* cubic Ni2GeS4 [Fd-3m, no. 227], (001) plane strained biaxially by -3%: r2SCAN (remark: doubtful) strain energy 2.707 meV/atom
* trigonal ScInPbCl6 [P312, no. 149], uniaxially strained by +0.5% along [0001]: PBEsol strain energy 0.003 meV/atom, σ_uniaxial (tensile > 0) 0.045 GPa
* PdPtNi4B2 [Amm2], +1.6% biaxial strain in the (001) plane, other dimensions held: PET-OMat-S (machine-learned potential) strain energy 7.469 meV/atom, average in-plane stress (tensile positive) 6.794 GPa
* monoclinic Al2SSe2 [Cc, no. 9], uniaxially strained by +1% along [001]: MACE-MPA-0 (machine-learned potential) strain energy 0.511 meV/atom, σ_uniaxial (tensile > 0) 0.661 GPa
* trigonal MgHg7S4Se4 [P3m1, no. 156], (11-20) plane strained biaxially by +1.2%: r2SCAN strain energy 1.615 meV/atom, average in-plane stress (tensile positive) 0.833 GPa
* Zr2CoGe [P21/m], -1% biaxial strain in the (010) plane: PET-OMat-S (machine-learned potential) strain energy 1.538 meV/atom, average in-plane stress (tensile positive) -1.413 GPa
* trigonal KMgBiI6 [P312, no. 149], (0001) plane strained biaxially by +1%: PBEsol strain energy 0.651 meV/atom, average in-plane stress (tensile positive) 0.249 GPa
* Fe2In3 [P-3m1], +1% biaxial strain in the (0001) plane: PET-OMat-S (machine-learned potential) strain energy 1.898 meV/atom, average in-plane stress (tensile positive) 1.536 GPa
* zircon (ZrSiO4), (110) plane strained biaxially by +1%: r2SCAN strain energy 2.082 meV/atom, average in-plane stress (tensile positive) 3.244 GPa
* tetragonal Cu2CdGeSe4, (100) plane strained biaxially by -1.5%: PET-OMat-S+D3(BJ) (machine-learned potential) strain energy 1.811 meV/atom, average in-plane stress (tensile positive) -0.845 GPa
* monoclinic LaWO4 [C2/c, no. 15], (010) plane strained biaxially by +2%: SevenNet-0 (machine-learned potential) strain energy 6.953 meV/atom, average in-plane stress (tensile positive) 3.911 GPa
* monoclinic W4Se5S3 [Cm, no. 8], uniaxially strained by +1.5% along [010]: PET-OMAD-S+D3(BJ) (machine-learned potential) strain energy 2.645 meV/atom, σ_uniaxial (tensile > 0) 3.111 GPa
* rhombohedral In2Ga3As3Sb2 [R3m, no. 160], uniaxial strain ∥ [0001]: +1.5%, transverse dimensions constant: optPBE-vdW strain energy 1.777 meV/atom, σ_uniaxial (tensile > 0) 1.366 GPa
* monoclinic CrPt5 [Pm, no. 6], uniaxial strain ∥ [010]: +2.4%, transverse dimensions constant: PET-OMat-S (machine-learned potential) strain energy 8.591 meV/atom, σ_uniaxial (tensile > 0) 7.304 GPa
* rhombohedral CeIr3 [R-3m, no. 166], uniaxially strained by -1.6% along [11-20]: PET-OMat-S (machine-learned potential) strain energy 3.030 meV/atom, σ_uniaxial (tensile > 0) -3.389 GPa
* tetragonal CoPt3Al12 [P4/mmm, no. 123], (001) plane strained biaxially by -0.75%: EAM (force field) strain energy 0.897 meV/atom, average in-plane stress (tensile positive) -1.272 GPa